When Sn on Ga's site in InGaZnO4 (P2/m) (Ga and Zn ordered in rows, charge +1, atom: O with 1 Ga at 1.91 Å, 1 Sn at 1.99 Å and 2 Zn at 2.01 to 2.39 Å, 2.0 Å from the defect) is calculated with PBEsol ΔSCF on r²SCAN geometries (remark: such values missed their lab check), the core-level O 1s binding-energy shift (relative to the same site in the perfect crystal) is 0.68 eV and the core-level O 1s binding-energy shift (relative to the mean over O's sites in the perfect crystal) is 0.94 eV.